Calculated properties

When LiBiO3 in R-3 is calculated with MACE-MPA-0 (machine-learned potential), the mean atomic volume is 13.0 Å3/atom.

When In2AlN2Sb in P3m1 is calculated with PBE+D3(BJ), the heat of formation is -0.30 eV per atom.

We ran PBEsol on In3GaSbAs3 in Pmm2 ((001)-plane biaxial strain: -1%) and found that its mean atomic volume is 28.1 Å3/atom.

We ran PBEsol on ScInGaN3 in Imm2 ((001)-plane biaxial strain: +1.2%) and found that its lowest zone-centre optic mode frequency (negative when imaginary) is 117.5 cm-1, its average high-frequency dielectric constant is 7.002 and its long-wavelength refractive index n_∞ averaged over polarisation directions is 2.646.

We ran SCAN on rock-salt ZrN ((001)-plane biaxial strain: +3%) and found that its mean density of states in a window of roughly ±0.2 eV centred on E_F is 0.333 states/eV per atom, its mean carrier speed at the Fermi energy is 10.05 10⁵ m/s, its strain energy is 38.60 meV/atom and its average in-plane stress (tensile positive) is 15.47 GPa.

When PtCu3 in C2/m ((100)-plane biaxial strain: -2.25%) is calculated with MACE-MPA-0 (machine-learned potential), the mean atomic volume is 12.7 Å3/atom.

When Sn2GeSiO8 in P2/m is calculated with PBE, the mean atomic volume is 10.7 Å3/atom.

We ran HSE06 on Hf2ZrSiO8 in I-4m2 ((001)-plane biaxial strain: -0.75%) and found that its theoretical band gap E_g is 5.87 eV.

We ran r2SCAN on YGaAl2N4 in P-42m and found that its mean atomic volume is 12.4 Å3/atom.

When ZrGeSi4N8 in Pm ((001)-plane biaxial strain: -1.2%) is calculated with PBE, the theoretical E_g^dir is 2.477 eV.

We ran PBE+U on LiGdPt6O8 in Pm-3 and found that its heat of formation is -1.33 eV per atom.

We ran r2SCAN on NbFeSb in F-43m (+2.25% [001]/[110] shear strain) and found that its lowest zone-centre optic mode frequency (negative when imaginary) is 207.5 cm-1.